Computed values

cyclo[C(CH3)CH2CH2CH2CH2CH2] adsorbed on Mo(110) / rev-vdW-DF2 / closest C(ads)–Mo(surf) contact 2.35 Å / closest H(ads)–Mo(surf) contact 1.98 Å / r_max(C–H), adsorbate-internal bonds 1.19 Å / longest intra-adsorbate C-C bond length 1.54 Å
additional Na atom in porous low-k organosilicate (SiCOH) containing two CH3 groups for every three Si, total cell charge +1, mean over cells of the lowest-energy site / r2SCAN (remark: the glass is a bond-switching model) / net Bader charge of Na 0.91 e / total magnetisation 0 Bohr magnetons
bare (110)-oriented tantalum surface, ordered monolayer of the phosphonic acid C8H19O3P (R-PO(OH)2 → RPO3H* + ½ H2, R = octyl), 4.35 molecules per square nanometre, with 1 in the computational cell / optB88-vdW on rev-vdW-DF2 geometries (remark: this kind of calculation missed its lab check; such changes were mostly too negative; noisy by about 0.05 eV) / change in work function after coating (Δφ) -2.44 eV
gaseous SiBrI3, name: bromotriiodosilane / B2GP-PLYP-D3(BJ)//ωB97X-D3(BJ) (remark: not checked against measurements) / IE_ad (rearranged cation structure) 9.14 eV / vertical electron affinity 0.70 eV / adiabatic electron affinity EA_ad 1.65 eV / E(neutral) − E(anion) at the anion's equilibrium geometry 2.65 eV
a-InZnO (In:Zn = 1:3), Zn atom (bonded to 3 O; 2.12 Å from the defect) at an O vacancy (charge 0; the missing O was bonded to 2 In and 2 Zn; nearest metals In at 1.4 Å, Zn at 2.1 Å, In at 2.7 Å, Zn at 3.2 Å and Zn at 3.3 Å) / r2SCAN (remark: not checked against measurements; a learned potential made the glass; includes a lasting rearrangement of the glass; with the core hole its sign may differ) / initial-state zinc 1s core-electron binding energy minus its mean value in the film without defects 0.71 eV / initial-state ΔBE(Zn 1s) vs. the same atom without the defect 0.30 eV
O vacancy with added SH near the interface of amorphous Al2O3 on amorphous InGaZnO4, distance from interface 1 into the amorphous Al2O3: 0.6 Å / HSE06 (remark: one site in one model; the glass itself may hold the carrier; the passivant doesn't stay bonded at the defect; includes a wider rearrangement of the stack; this method missed its lab check) / defect level (+3/+1) above EV of a-InGaZnO4 1.73 eV
Si(100)-(2×1) with a monolayer of hydrogen (one H on every dimerized Si), reaction Si-H* + ZrCl4 → Si-Cl* + ZrHCl3 (ligand's swap with surface hydrogen), slab area 1.18 nm² per cell / r²SCAN+rVV10 (remark: not checked against measurements) / reactant adsorption energy (negative if bound) -0.47 eV / E(separated products) − E(separated reactants) 1.24 eV / relative energy of the adsorbed product state before desorption (separated reactants = 0) 0.47 eV / desorption energy E_des of the gaseous product 0.76 eV
amorphous SiO2 with 4.1×10¹⁴ OH/cm², reaction O-H* + Ru(PhEt)(Et-chd) → O-Ru(PhEt)(Et-chd·H)* (Ru(PhEt)(Et-chd) = (1-ethyl-1,4-cyclohexadiene)(ethylbenzene)ruthenium) at a full inhibitor layer of trimethoxy(propyl)silane (bound by Si(nPr)(OMe)3 + H* → SiC5H13O2* + CH4O; 2.8 per nm²), simulation cell cross-section 1.45 nm² / rev-vdW-DF2//r²SCAN+rVV10 (remark: not checked against measurements; a structure isn't fully relaxed; from a constrained structure, not a true saddle; one patch of a glass that a learned potential made; the slab has a lower form) / ETS − E(separated reactants) 5.86 eV / transition-state energy difference between the inhibited and uninhibited surfaces (inhibited − uninhibited, each at its best site) 6.50 eV
a-GaZnO (Ga:Zn = 1:5), O vacancy holding one H (charge 0; as H on metal; the missing O was bonded to 1 Ga and 2 Zn; nearest metals Ga at 1.6 Å, Zn at 2.1 Å, Zn at 2.9 Å, Zn at 3.1 Å and Zn at 3.5 Å) / HSE06 on r²SCAN geometries (remark: not checked against measurements; a learned potential made the glass; this form is never the stable one in HSE06) / In, Ga and H hyperfine-induced ESR width (SD of the full spectrum about its centre) 0.8 mT / rms width of the whole ESR spectrum from In, Ga and H hyperfine coupling with the dominant nucleus omitted 0.6 mT / spin participation ratio (as a fraction of a cell of about 150 atoms) 0.044
two-atom system of uncharged K and Xe in free space, lowest potential curve found, separated-atom asymptote set to zero / scalar-relativistic ωB97M-V (remark: not checked against measurements) / potential energy of interaction with the atoms 0.25 Å apart 10514.5 eV / potential energy of interaction with the atoms 0.3 Å apart 6870.8 eV / potential energy of interaction with the atoms 0.35 Å apart 4638.5 eV / potential energy of interaction with the atoms 0.4 Å apart 3265.6 eV / potential energy of interaction with the atoms 0.45 Å apart 2384.2 eV / potential energy of interaction with the atoms 0.5 Å apart 1791.8 eV
nickel monosilicide (Pnma), Rh on the Si site (RhSi) / PBEsol + defect scattering theory (remark: not checked against measurements) / orientationally averaged specific residual resistivity (dilute limit) 23.1 μΩ cm per at.%
Al2O3 on the cation-terminated (001) face of In0.5Ga0.5As, Ga atom (bonded to 2 O at 1.90 to 1.93 Å and 2 As at 2.42 to 2.47 Å; 1.0 Å into the In0.5Ga0.5As from the interface) in a stack / r²SCAN ΔSCF on HSE06 geometries (remark: atoms' shifts narrowly missed their lab check; one small model of the interface; the alloy is an ordered stand-in) / Ga 2p core-level shift with respect to the mean binding energy in the In0.5Ga0.5As interior 0.18 eV
bare (110)-oriented tungsten surface, C atom (in C8H10O2Ru; bonded to O and Ru, and to 3 W of the surface) of the adsorbed product of the step Ru(dmbd)(CO)3 → Ru(dmbd)(CO)2* + CO* (dmbd = 2,3-dimethylbutadiene), coverage 0.88 × 10¹⁴ cm⁻² / r²SCAN+rVV10 (remark: the product may have lower forms) / carbon–oxygen bond length 1.36 Å / carbon–ruthenium bond length 2.00 Å / closest C–W contact distance to the surface 2.09 Å / maximum C–W bond distance to the substrate 2.44 Å / Δz above the uppermost heavy atom of the adsorbate-free surface 1.4 Å
O-segregated Cu(111)/Ru(0001) coincidence interface, Γ = 1/0.72 atoms/nm², 13:12 interface supercell, twisted by 16.1°, Ru lattice strained -2.7% and -2.7% / PBEsol (remark: the same calculation in r2SCAN missed its lab check; an idealized interface, with no sites tried inside the Ru; the conductor would break within itself first) / Rice-Wang change in work of separation per solute atom, solute on the Ru fracture surface (negative if embrittling) -2.33 eV
Zr adatom on the Al/Zr-terminated (10-11) surface of P6/mmm Zr4Al3, lowest-energy displacement pattern found for the top atoms in the termination's own unit cell / RPBE (remark: the same calculation in r2SCAN missed its lab check on pure metals' adatoms; its lowest form is Zr on Al's site plus Al adatom; uses lower magnetic states in which it wasn't relaxed) / migration barrier along [010] 0.48 eV / sum of formation and migration energies for diffusion along [010], stoichiometric composition at 300 °C 1.41 eV / migration energy barrier Em along [010] with respect to the path's lowest metastable configuration 0.16 eV / migration barrier across [010] 1.65 eV / total activation energy of diffusion (E_form + E_mig), direction perpendicular to [010], stoichiometric crystal at 300 °C 2.59 eV / Em across [010] (from the lowest metastable state on the path) 1.34 eV
thermal ALD of Ru on Ru(0001) from RuCp2, then H2O, doses: 10 Pa for 2 s then 100 Pa for 10 s, with 5 s purges / a mean-field microkinetic model on optB88-vdW//rev-vdW-DF2 (worse than guessing on published processes) (remark: this model missed its lab check; the model has no sink for the precursor's carbon, so any that stays limits growth; no growth of Ru, with solid C favoured; that may be false, as this functional puts deposition too far uphill; not yet steady) / net areal density of Ru atoms added per cycle at 100 °C 0.00 atoms/nm²
isolated Ru adatom on Cu(100) with 25% Co in the top layer / PBEsol (remark: not checked against measurements; a lower route may have been missed; the added element's arrangement is assumed) / ΔE_hop, easy direction 1.558 eV / adatom–substrate atom exchange barrier 0.610 eV
amorphous InGaZnO4, Ga atom (bonded to 5 O; 3.38 Å from the defect) at an O vacancy holding one H (charge +1; as H on metal; the missing O was bonded to 1 In, 1 Ga and 1 Zn; nearest metals Ga at 1.7 Å, Zn at 2.1 Å, In at 2.3 Å, Zn at 2.8 Å and Zn at 3.0 Å) / r2SCAN (remark: not checked against measurements; a learned potential made the glass; without the cell's charged background, about 0.2 eV higher per unit of positive charge; with the core hole its sign may differ) / initial-state gallium 1s core-electron binding energy minus its mean value in the film without defects -0.03 eV / initial-state ΔBE(Ga 1s) vs. the same atom without the defect 0.06 eV
gaseous Rh(CH3C(O)CHC(CH2)O)(acac)2, acac: acetylacetonate / ωB97M-V//ωB97X-D3(BJ) / spin multiplicity of the ground state 2
the gas-phase reaction SiF4 → SiF3 + F / PBE0-D3(BJ) / bond dissociation energy at 298 K (as an enthalpy) 654.2 kJ mol⁻¹ / entropy of reaction at 298 K and 1 bar 158 J/(mol K)
gaseous WCp2H, name: bis(cyclopentadienyl)hydridotungsten / binary-encounter-Bethe (BEB) theory on Hartree-Fock orbitals with an ωB97M-V threshold (remark: not checked against measurements; Hartree-Fock's electronic state may differ from DFT's) / electron-impact total ionization cross section (TICS) at 50 eV 27.0 Å² / electron-impact total ionization cross section (TICS) at 70 eV 28.1 Å² / electron-impact total ionization cross section (TICS) at 100 eV 27.1 Å² / electron-impact total ionization cross section (TICS) at 200 eV 21.3 Å² / electron-impact total ionization cross section (TICS) at 500 eV 12.4 Å² / electron-impact total ionization cross section (TICS) at 1000 eV 7.49 Å²
two-atom system of uncharged Br and Re in free space, projectile: Re, target: Br at rest, energy: lab frame, scattering: classical, potential: repulsive part, state: lowest found / scalar-relativistic r²SCAN (remark: not checked against measurements) / Sn(E = 333 eV) 683 eV Å² / Sn(E = 999 eV) 1330 eV Å² / Sn(E = 3330 eV) 2490 eV Å² / Sn(E = 9991 eV) 4150 eV Å²
Ti-substituted Pca2₁ Hf0.5Zr0.5O2, 18.8% of cation sites, fully relaxed, single Hf13Zr13Ti6O64 SQS / HSE06 (remark: not checked against measurements) / theoretical energy band gap (counting any defect levels) 4.66 eV
gaseous MoCl3(PMe3)2, name: trichlorobis(trimethylphosphine)molybdenum / ωB97X-D3(BJ) / smallest angle subtended at molybdenum by its chlorine and phosphorus neighbours 85 deg / largest chlorine–molybdenum–phosphorus bond angle 173 deg / P–Mo–P interatomic angle 100 deg
wurtzite AlN co-doped with Zn (4.17% of cation sites) and Ti (4.17% of cation sites), fully relaxed, single Al44Zn2Ti2N48 SQS / r²SCAN+rVV10 / clamped static relative permittivity perpendicular to the c axis 8.21 / static dielectric constant parallel to c at constant strain, ε∥^S 9.91
removal of one neutral SH fragment from the free AlH(SH)⁻ ion to leave AlH⁻ / ωB97M-V//ωB97X-D3(BJ) (remark: not checked against measurements) / dissociation energy at 0 K 4.02 eV
a shorted capacitor of polar (Pca21) Hf0.5Zr0.5O2 (111) between Ir(111) electrodes, 8 cation planes thick, ordered alloy, fcc Ir strained to fit the film, abrupt single-domain model, polarization counted from cubic fluorite, planes counted from the interface that the polarization points away from / r²SCAN+rVV10 (remark: not checked against measurements) / DOS(EF) of cation plane 1 0.053 per eV per cation / DOS(EF) of cation plane 2 0.0031 per eV per cation / DOS(EF) of cation plane 3 0.00017 per eV per cation / DOS(EF) of cation plane 4 1.1e-05 per eV per cation / DOS(EF) of cation plane 5 9.8e-06 per eV per cation / DOS(EF) of cation plane 6 0.00020 per eV per cation
a-In–Ga–Zn–O with cation ratio In:Ga:Zn = 1:1:2, Zn atom (bonded to 4 O; 3.29 Å from the defect) at interstitial H (charge +1; as a hydroxyl; nearest metals Zn at 2.3 Å, In at 2.6 Å, In at 2.8 Å, Ga at 2.8 Å and Zn at 3.3 Å) / r2SCAN (remark: such values missed their lab check; a learned potential made the glass) / zinc-67 quadrupolar coupling C_Q 20.5 MHz / electric-field-gradient (EFG) asymmetry η 0.87
an extra Na atom in amorphous Ti42C17N41, relaxed from the largest voids, mean over sites / RPBE on r²SCAN geometries (remark: not checked against measurements; a learned potential made the glass) / incorporation energy with respect to bulk Na 0.17 eV
monoclinic hafnium dioxide, S on the O site (SO), charge -1, spin 1/2, on the O site with 3 Hf at a mean 2.08 Å, about C1 symmetry, nucleus: Hf with 6 O at 2.14 to 2.26 Å and 1 S at 2.39 Å, with the most spin / DD-PBE0 on HSE06 geometries / net spin within the atom's Voronoi cell 0.320 electrons
a 2-atom Ir cluster on bare β-Si3N4(0001), unreacted with the surface / HSE06+D3(BJ)//r²SCAN+rVV10 (remark: the same calculation in r2SCAN+rVV10 missed its lab check; the surface is metastable, as it has a lower form) / energy of the heaped or upright form less the flat-lying form 4.03 eV
Zr (P63/mmc), Zr migration by the vacancy mechanism, self-diffusion / PBEsol on r²SCAN geometries / activation energy for diffusion including vacancy formation, thermal equilibrium vacancies 2.67 eV